Simulation summary

[r²SCAN] V2PtN (P6_3/mmc, No. 194) (remark: The state that began with all its spins parallel has lost its moments, and lies 1.5 meV per spin above this order in r2SCAN, which is far less than parallel spins do in the model. So its spins don't follow the model, and none of these values can be relied on): mean field temperature = 157 K, Curie Weiss temperature = -437 K, fastest magnon speed = 44 km/s
[HSE06] rhombohedral perovskite LaAlO3, F-on-O substitution adjacent to a Hf-on-Al substitution: binding energy (positive if they attract) (Fermi level at the conduction band's bottom) = -0.43 eV, binding energy (positive if they attract) (between neutral defects) = -0.43 eV
[r2SCAN+rVV10] Bi2Te3 on phosphorene: interface dipole = -0.052 eV
[r2SCAN with spin–orbit coupling] GdMgCuAs2 (P3m1, No. 156): magnetic anisotropy constant = 0.024 MJ/m³, magnetic anisotropy energy = 0.016 meV per magnetic atom
[r2SCAN with spin–orbit coupling] CrCoPt2 (P4/mmm, No. 123): orbital moments (spins along c, Pt) = 0.064 μB, orbital moments (spins along a, Co) = 0.066 μB
[r2SCAN+rVV10 shifted to the HSE06 gap] PdPaI6 (C2/m, No. 12): direct absorption at 589 nm = 6.3 per μm
[r2SCAN with spin–orbit coupling] Ni2Pt (Cmcm, No. 63): magnetic anisotropy constant = 4.48 MJ/m³, magnetic anisotropy energy = 0.52 meV per magnetic atom, magnetic anisotropy field = 18 T, magnetic hardness parameter = 3.76, bound on the energy product = 79 kJ/m³
[r²SCAN] KNaTeO3·3H2O (P31c): rms displacement at 298 K (Te, c) = 0.104 Å, rms displacement at 298 K (Te, perpendicular to c) = 0.110 Å, rms displacement at 298 K (O, c) = 0.144 Å, rms displacement at 298 K (O, perpendicular to c) = 0.138 Å
[r²SCAN] NbRu2P12 (C2/c): elastic constant (C15) = 20.3 GPa, elastic constant (C35) = -4.4 GPa
[GW (G0W0 from r2SCAN)] Cd5OS4 (I-4m2): computed least direct gap = 2.01 eV, computed band gap with spin-orbit coupling = 2.00 eV, computed least direct gap with spin-orbit coupling = 2.00 eV
[r²SCAN] Hf4Ni3Ir (Pmm2): field gradient Vzz (Ir) = 26.2 ×10²¹ V/m², field gradient's asymmetry (Ir) = 0.30, quadrupole coupling size (Ir) = 517 MHz, highest NQR line (Ir) = 262 MHz
[r2SCAN+U] BaYCr2O8 (C2, No. 5): energy of formation = -2.6 eV per atom
[r2SCAN+rVV10] CuGaSnSe4 (I-4, No. 82): rms displacement along one axis at 298 K (Cu) = 0.131 Å, rms displacement along one axis at 298 K (Ga) = 0.105 Å, rms displacement along one axis at 298 K (Sn) = 0.104 Å, rms displacement along one axis at 298 K (Se) = 0.106 Å
[r2SCAN+rVV10] Cs2NbAt2Br4 (I4/mmm, No. 139): computed least direct gap = 0.14 eV
[r2SCAN+U+rVV10] TlMnGeCl6 (P312, No. 149): field gradient Vzz (Ge) = 0.062 ×10²¹ V/m², quadrupole coupling size (Ge) = 0.294 MHz, highest NQR line (Ge) = 0.049 MHz
[r²SCAN] SrLa2C (P-3m1): plasma frequency = 2.39 eV, rms Fermi velocity = 2.90 ×10⁵ m/s, resistivity times mean free path = 25.8 ×10⁻¹⁶ Ω m², lowest plasma frequency = 2.07 eV, highest plasma frequency = 2.53 eV, resistivity times mean free path along best axis = 23.4 ×10⁻¹⁶ Ω m²